Simulation summary

## GeSb2Se4, sheet, two layers, parallel, Se over a deeper Se
rev-vdW-DF2 results
remark: doubtful
work function Φ: 4.7 eV